Computed values

Q: What does r2SCAN+U give for Cu6 Lu1 O22 Ta7 (P-1)?
A: The ρ is 8.38 g/cm³ and the formation energy ΔEcp relative to the most competing phases is 31 meV per atom.

Task: estimate the DFT-r2SCAN result for Ni2FeO4 (Cmmm).
Answer: ρ 5.69 g/cm³, formation energy ΔEcp relative to the most competing phases 107 meV per atom and cohesion energy 4.88 eV atom⁻¹

Task: estimate the DFT-r2SCAN result for Cu1 Li2 Sb1 (P6_3/mmc).
Answer: ρ 4.58 g/cm³, formation energy ΔEcp relative to the most competing phases 27 meV per atom, cohesion energy 2.88 eV atom⁻¹ and Fermi-level density of states 0.08 per eV per atom

Task: estimate the DFT-r2SCAN result for Ag1 In1 O8 Se2 (C2/m).
Answer: ρ 4.82 g/cm³, formation energy ΔEcp relative to the most competing phases 1 meV per atom and cohesion energy 3.64 eV atom⁻¹

Q: What does DFT-r2SCAN give for SrCaO2 (P4/mmm)?
A: The ρ is 4.25 g/cm³, the formation energy ΔEcp relative to the most competing phases is 54 meV per atom and the cohesion energy is 5.43 eV atom⁻¹.

Q: What does DFT-r2SCAN give for Co3 Ni4 Zn1 (I4/mmm)?
A: The ρ is 9.04 g/cm³, the formation energy ΔEcp relative to the most competing phases is 61 meV per atom, the cohesion energy is 4.28 eV atom⁻¹ and the Fermi-level density of states is 0.59 per eV per atom.

Q: What does DFT-r2SCAN give for orthorhombic Ba2SiO4 (Pnma)?
A: The ρ is 5.44 g/cm³, the formation energy ΔEcp relative to the most competing phases is -76 meV per atom and the cohesion energy is 6.14 eV atom⁻¹.
Measurements on it find a density of 5.4 g/cm³.

Q: What does vdW-DF-cx give for Po1 S2 (P-3m1)?
A: The ρ is 5.92 g/cm³ and the formation energy ΔEcp relative to the most competing phases is -70 meV per atom.